Computed values

crystal & space group & method & bulk modulus [GPa] \\
\hline
tetragonal Ni$_{2}$P$_{2}$Sc & I4/mmm, #139 & PET-OMat-S (machine-learned potential) & 157 \\
orthorhombic Be$_{2}$SSe & Imma, #74 & PET-OMAD-S+D3(BJ) (machine-learned potential) & 39 \\